Q: What does r2SCAN meta-GGA give for GaAl2B2N5 in Imm2?
A: The calculated band gap is 3.3 eV.

Task: estimate the HSE12s result for FrLuSe2 in R-3m.
Answer: calculated band gap 2.7 eV

Task: estimate the GGA-PBEsol result for La4PdSeSO in P-1.
Answer: calculated band gap 0.0 eV

Task: estimate the HSE06 hybrid DFT result for CsKTi2O12I2 in C2.
Answer: calculated band gap 3.7 eV